DFT results

We ran r²SCAN on PdPtSi2S6 in Cm (remark: doubtful: it includes the strain energy of another functional's geometry) and found that its enthalpy of formation is -0.6 eV per atom.

We ran PET-OMat-S (machine-learned potential) on In2Ga2PSb3 in P3m1 and found that its enthalpy of formation is -0.1 eV per atom.

When tetragonal Mg2AgGaS4 (magnesium silver gallium sulfide) in I-42m is calculated with HSE06, the enthalpy of formation is -1.1 eV per atom.

When Hf2Ni2Ga in P4/mbm is calculated with r²SCAN-L (remark: doubtful: it includes the strain energy of another functional's geometry), the enthalpy of formation is -0.6 eV per atom.

We ran PET-MAD-S 1.6 (machine-learned potential) on monoclinic Rb2AgCl7 (rubidium silver chloride) in C2/m and found that its enthalpy of formation is -1.1 eV per atom.

We ran GGA-PBEsol on cubic Sr2TiSnO6 (strontium titanium tin oxide) in Fm-3m and found that its enthalpy of formation is -2.8 eV per atom.

When Mg12Sc in I4/mmm is calculated with r²SCAN, the enthalpy of formation is 0.0 eV per atom.

When monoclinic Mo2Co3NiSi6 (molybdenum cobalt nickel silicide) in Pm is calculated with SCAN+rVV10 (remark: doubtful: it includes the strain energy of another functional's geometry), the enthalpy of formation is -0.3 eV per atom.

When Sr2Mg2GaSn in Pmc21 is calculated with GGA-PBEsol, the enthalpy of formation is -0.5 eV per atom.

We ran r²SCAN+rVV10 on monoclinic NbW3CoNi3Ge4 in Pm and found that its enthalpy of formation is -0.1 eV per atom.

When monoclinic CsTl2H3F6 in C2/m is calculated with r²SCAN, the enthalpy of formation is -2.0 eV per atom.

We ran r²SCAN+D3(BJ) on InAl5Se5S in Cm and found that its enthalpy of formation is -0.8 eV per atom.

When monoclinic Bi5As3Te6 in Pm is calculated with GGA-PBEsol, the enthalpy of formation is -0.1 eV per atom.

When triclinic Ti-Fe-Co-In compound Ti4FeCoIn2 in P-1 is calculated with r²SCAN, the enthalpy of formation is -0.2 eV per atom.

We ran HSE06 on monoclinic CsKLaBiSe4 in P2/m and found that its enthalpy of formation is -1.4 eV per atom.

When RuCoGaGe in F-43m is calculated with AM05 (remark: doubtful: it includes the strain energy of another functional's geometry), the enthalpy of formation is -0.2 eV per atom.

We ran rSCAN on ScGa2AlN4 in Pm and found that its enthalpy of formation is -1.2 eV per atom.

When monoclinic Sr3Zn3Cd2InGa6 in C2 is calculated with GGA-PBEsol, the enthalpy of formation is -0.4 eV per atom.

When monoclinic TaTiSi3C5 in Cm is calculated with r²SCAN+rVV10 (remark: doubtful: it includes the strain energy of another functional's geometry), the enthalpy of formation is -0.1 eV per atom.

When trigonal RbCdInCl6 (rubidium cadmium indium chloride) in P312 is calculated with LDA (remark: doubtful: it includes the strain energy of another functional's geometry), the enthalpy of formation is -1.5 eV per atom.

We ran r²SCAN on cubic Ca-Pt-Pd-In compound CaPtPdIn in F-43m and found that its enthalpy of formation is -0.7 eV per atom.

We ran PET-MAD-S 1.6+D3(BJ) (machine-learned potential) on orthorhombic BeCd2SeTe2 in Imm2 and found that its enthalpy of formation is -0.5 eV per atom.

We ran MACE-MPA-0 (machine-learned potential) on trigonal Hf4CN3 in P-3m1 and found that its enthalpy of formation is -1.5 eV per atom.

We ran HSE06 on La2Al2Ge in Cmcm (remark: doubtful: it includes the strain energy of another functional's geometry) and found that its enthalpy of formation is -0.8 eV per atom.